Calculated properties

(0001)-oriented beta-Si3N4 with surface concentrations of 6.0 NH2/nm2 and 6.0 NH/nm2, reaction Ta-N-H* + TiCl4 → Ta-N-TiCl3* + HCl (next cycle's ligand exchange; following N-H* + TaCl5 → N-TaCl4* + HCl and then N-TaCl4* + NH3 → N-TaCl3(NH2)* + HCl and then N-TaCl3(NH2)* + NH3 → N-TaCl2(NH2)2* + HCl and then N-TaCl2(NH2)2* + NH3 → N-TaCl(NH2)3* + HCl and then N-TaCl(NH2)3* + NH3 → N-Ta(NH2)4* + HCl; the grafted Ta is bonded to one NH of the surface), cell area 1.50 nm²; r2SCAN+rVV10; vacuum-aligned highest occupied eigenvalue of the initial slab: -4.36 eV; slab ε_LUMO referenced to the vacuum level (before reaction): -0.98 eV; ε_HOMO of the product slab relative to the vacuum level after removal of any volatile product: -5.10 eV; energy of the slab's lowest unoccupied state relative to the vacuum level after reaction and removal of any gas-phase product: -3.62 eV